Q: What does RPBE give for Sc transport along the (10-12)/[1-210] symmetric tilt grain boundary in hexagonal close-packed Ru (remark: the same calculation in r2SCAN missed its lab check)?
A: The ΔE for moving the solute from its most stable bulk Ru site to the segregation site (negative = downhill) is -0.82 eV.